HSE06-D3(BJ)//r²SCAN+rVV10 run on α-cristobalite SiO₂(101) with a single-silanol density of 4.9 nm⁻², reaction O-H* + GeCl4 + pyridine → O-GeCl3* + pyridine·HCl (first ligand exchange), 1.63 nm² supercell finished: theoretical gap of the thin slab with its surface states (before the step) = 7.75 eV, highest occupied level of the slab (before the step, relative to vacuum) = -9.19 eV, lowest unoccupied level of the slab (before the step, relative to vacuum) = -1.44 eV, theoretical gap of the thin slab with its surface states (after the step, with any gaseous product gone) = 6.05 eV, highest occupied level of the slab (after the step, with any gaseous product gone, relative to vacuum) = -8.78 eV, lowest unoccupied level of the slab (after the step, with any gaseous product gone, relative to vacuum) = -2.73 eV
transition-state theory on PBEsol run on single bismuth adatom at a close-packed step of V(110) (remark: the same calculation in r2SCAN+rVV10 missed its lab check on barriers; the adatom is metastable, as it's lower once it enters or rearranges the surface; a lower route may have been missed; the prefactor is assumed, and may be tenfold off) finished: rate per path of descending the step by exchange (25 °C) = 160000 s⁻¹, rate per path of descending the step by exchange (100 °C) = 3.6e+06 s⁻¹, rate per path of descending the step by exchange (250 °C) = 1.3e+08 s⁻¹, rate per path of descending the step by exchange (400 °C) = 9.3e+08 s⁻¹
r²SCAN+rVV10 run on bare Ge(100), with buckled dimers (p(2×2)), C atom (bonded to 3 H and N; one of 6 alike) of intact adsorbed ZrCp(NMe2)3, coverage 0.78 per nm² finished: shortest bond length C-H = 1.09 Å, longest bond length C-H = 1.10 Å, bond length C-N = 1.48 Å, height above the adsorbate-free surface's top heavy atom = 0.6 Å
RPBE on r²SCAN geometries run on Ru2Al3 in I4/mmm, Zr on Ru's site, rich limits set by the pure elements or spontaneous vacancies, ignoring other compounds (remark: not checked against measurements) finished: solution energy (Ru-rich, Zr from bulk Zr) = 1.43 eV, solution energy (Al-rich, Zr from bulk Zr) = -0.25 eV
BEEF-vdW on rev-vdW-DF2 geometries run on (111) face of bare iridium, ordered monolayer of the carboxylic acid C12H22O2 (R-COOH → RCOO* + ½ H2, R = undec-10-enyl), coverage 4.49 molecules nm⁻², 2 per surface cell (remark: not checked against measurements) finished: work function of the uncoated surface = 5.72 eV
r²SCAN + T-matrix and Boltzmann transport run on zinc-blende AlSb, Cu interstitial defect, q = +1, no scattering by free electrons or holes (remark: this method missed its lab check on dopants that give free carriers; the defect's scattering is probably a little low) finished: threshold defect concentration (lowering the lattice thermal conductivity at 300 K by 10%) = 6.4e+18 cm⁻³, threshold defect concentration (lowering the lattice thermal conductivity at 300 K by 50%) = 9.1e+19 cm⁻³
harmonic transition-state theory on optB88-vdW//rev-vdW-DF2 run on the reaction SiF3N(CH3)2* → N(CH3)2* + SiF3* on Si/Ti-terminated Ti5Si3(0001) (remark: the same calculation in rev-vdW-DF2 missed its lab check on barriers; the program warned about an electronic state) finished: log10 of the forward rate constant in s⁻¹ (200 °C) = 8.0, log10 of the forward rate constant in s⁻¹ (300 °C) = 9.0, log10 of the forward rate constant in s⁻¹ (400 °C) = 9.6, log10 of the backward rate constant in s⁻¹ (300 °C, per site at unit coverages) = 3.2, log10 of the reaction probability per collision from the gas (300 °C) = 0.0
LAK on r²SCAN geometries run on a-GaZnO (Ga:Zn = 5:1), O atom (bonded to 3 Ga; 2.80 Å from the defect) at an O vacancy holding one H (charge -1; as H on metal; the missing O was bonded to 3 Ga; nearest metals Ga at 1.8 Å, Ga at 1.8 Å, Ga at 2.5 Å, Ga at 3.4 Å and Ga at 3.7 Å) (remark: such values missed their lab check; a learned potential made the glass; metals trap two of the electrons) finished: quadrupole coupling C_Q of ¹⁷O = 4.49 MHz